Calculated properties

Co6NbTa (space group P4/mmm, #123) (+4.5% uniaxial strain along [001], other dimensions held) was studied in WC, where its electronic density of states near the Fermi level (within about 0.2 eV) equals 1.085 states/eV per atom.
Within PBEsol, TiZrSe4 (space group P-4m2, #115) (at 1.5 GPa) is found to have a calculated band gap E_g of 0.00 eV.